Simulation summary

| formula | space group | case | method | calculated maximum gap around the Fermi energy [eV] | calculated electronic gap between occupied and empty levels [eV] |
|---|---|---|---|---|---|
| In₇P₅Sb₂ | P1, no. 1 | neutral phosphorus-on-antimony antisite defect (site 1 of 2), 28-atom cell | B3LYP | 0.841 | 0.841 |
| Sc₂In₃Ga₃N₈ | Cm, no. 8 | neutral indium-on-gallium antisite defect (site 2 of 3), 32-atom cell | HSE12s | 2.371 | 2.371 |
| Ag₂Bi₂O₂SSe | P4mm, no. 99 | - | B1WC | 1.294 | 1.294 |
| HgZn₂S₂Se | P3m1, no. 156 | silver-for-mercury substitution, 1 in 4 | HSE06 | 1.580 | 0.000 |